- orthorhombic NH4Cu(HSeO3)2Cl in Pnma: r²SCAN shifted to the HSE06 gap n_∞ 1.73, optical dielectric constant 2.98, refractive index at 589 nm 1.75, long-wavelength refractive-index anisotropy 0.076, birefringence at 589 nm 0.090, V_d 37
- Ca2Au3As in Fmmm: r2SCAN meta-GGA Au–As nearest-neighbor distance 2.55 Å, Ca–Au nearest-neighbor distance 3.20 Å
- Nb6NiPd in I4/mmm: r2SCAN meta-GGA magnitude of the Pd quadrupole coupling constant 64.1 MHz, highest zero-field quadrupole resonance frequency of the Pd nuclei 19.2 MHz
- monoclinic Ba2ZnBiAs in P21/m: r²SCAN+rVV10 C11 40.2 GPa, C12 16.4 GPa, C13 20.5 GPa, C22 75.2 GPa, C23 21.7 GPa, C33 49.7 GPa